Calculated properties

Q: What does transition-state theory on rev-vdW-DF2//r2SCAN+rVV10 give for (1-ethyl-1,4-cyclohexadiene)(ethylbenzene)ruthenium adsorbed on bare a-Al$_2$O$_3$ (1.11 nm² cell) (remark: this method missed its lab check on desorption; crowded by its periodic images; includes a rearrangement of the surface; one patch of a glass that a learned potential made)?
A: The Arrhenius activation energy of molecular desorption (250 °C) is 1.57 eV, the log10 of the rate constant of molecular desorption in s⁻¹ (150 °C) is 0.2, the log10 of the rate constant of molecular desorption in s⁻¹ (250 °C) is 3.8, the log10 of the rate constant of molecular desorption in s⁻¹ (350 °C) is 6.2 and the log10 of the rate constant of molecular desorption in s⁻¹ (450 °C) is 7.9.

Q: What does transition-state theory on rev-vdW-DF2//r2SCAN+rVV10 give for H2 adsorbed on a full inhibitor layer of pivalic acid (bound by tBuCOOH → C5H9O2* + ½ H2; 3.8 per nm²) on clean ruthenium (0001) surface (1.57 nm² cell) (remark: r2SCAN+rVV10 missed its lab check on layers' densities and losses; a bond of the adsorbed molecule is much longer than in the gas)?
A: The Arrhenius activation energy of molecular desorption (250 °C) is 0.41 eV, the log10 of the rate constant of molecular desorption in s⁻¹ (150 °C) is 10.1, the log10 of the rate constant of molecular desorption in s⁻¹ (250 °C) is 11.0, the log10 of the rate constant of molecular desorption in s⁻¹ (350 °C) is 11.6 and the log10 of the rate constant of molecular desorption in s⁻¹ (450 °C) is 12.1.

Task: estimate the transition-state theory on ωB97M-V//r2SCAN+rVV10 result for MoO2Cl2 adsorbed on a full inhibitor layer of butanethiol (bound by BuSH + F* → C4H9S* + HF; 4.2 per nm²), less one molecule per cell, on amorphous HfO$_2$ surface with 6.7 F atoms per nm² (1.19 nm² cell) (remark: not checked against measurements; one patch of a glass that a learned potential made; the slab has a lower form; with estimated vibrations).
Answer: Arrhenius activation energy of molecular desorption (400 °C) 1.00 eV, log10 of the rate constant of molecular desorption in s⁻¹ (250 °C) 8.3, log10 of the rate constant of molecular desorption in s⁻¹ (400 °C) 10.5 and log10 of the rate constant of molecular desorption in s⁻¹ (550 °C) 11.9

Task: estimate the transition-state theory on ωB97M-V//r2SCAN+rVV10 result for MoO2Cl2 adsorbed on a full inhibitor layer of phenylphosphonic acid (bound by PhPO3H2 + OH* → PC6H6O3* + H2O; 3.4 per nm²), less one molecule per cell, on amorphous SiO$_2$ film surface with an areal OH density of 4.1/nm² (1.45 nm² cell) (remark: not checked against measurements; one patch of a glass that a learned potential made; the slab has a lower form; with estimated vibrations).
Answer: Arrhenius activation energy of molecular desorption (400 °C) 1.46 eV, log10 of the rate constant of molecular desorption in s⁻¹ (250 °C) 4.0, log10 of the rate constant of molecular desorption in s⁻¹ (400 °C) 7.1 and log10 of the rate constant of molecular desorption in s⁻¹ (550 °C) 9.1

Q: What does transition-state theory on r2SCAN+rVV10 give for H2O adsorbed on a full inhibitor layer of diethyl sulfide (bound by Et2S → C2H5S* + C2H5*; 2.7 per nm²) on clean tungsten (110) surface (1.48 nm² cell) (remark: this method missed its lab check on layers' densities and losses; the reference surface relaxed to a lower form)?
A: The Arrhenius activation energy of molecular desorption (250 °C) is 0.30 eV, the log10 of the prefactor of molecular desorption in s⁻¹ (250 °C) is 15.2, the log10 of the rate constant of molecular desorption in s⁻¹ (150 °C) is 11.6, the log10 of the rate constant of molecular desorption in s⁻¹ (250 °C) is 12.3, the log10 of the rate constant of molecular desorption in s⁻¹ (350 °C) is 12.8 and the log10 of the rate constant of molecular desorption in s⁻¹ (450 °C) is 13.1.

Q: What does transition-state theory on rev-vdW-DF2//r2SCAN+rVV10 give for TiBr4 adsorbed on a full inhibitor layer of butanethiol (bound by BuSH → C4H9S* + ½ H2; 6.1 per nm²), less one molecule per cell, on clean copper (111) surface (1.48 nm² cell) (remark: not checked against measurements; with estimated vibrations)?
A: The Arrhenius activation energy of molecular desorption (400 °C) is 0.57 eV, the log10 of the rate constant of molecular desorption in s⁻¹ (250 °C) is 11.3 and the log10 of the rate constant of molecular desorption in s⁻¹ (400 °C) is 12.5.

Q: What does transition-state theory on rev-vdW-DF2//r2SCAN+rVV10 give for tris(methylcyclopentadienyl)yttrium adsorbed on a full inhibitor layer of aniline (bound by aniline → C6H6N* + ½ H2; 4.5 per nm²), less one molecule per cell, on clean TiN(100) (1.78 nm² cell) (remark: not checked against measurements; with estimated vibrations)?
A: The Arrhenius activation energy of molecular desorption (250 °C) is 0.55 eV, the log10 of the rate constant of molecular desorption in s⁻¹ (150 °C) is 11.7 and the log10 of the rate constant of molecular desorption in s⁻¹ (250 °C) is 12.9.